Simulation summary

According to r2SCAN+U, monoclinic CaFeO5As [No. 15] has a calculated minimum vertical gap between the valence and conduction bands of 2.40 eV.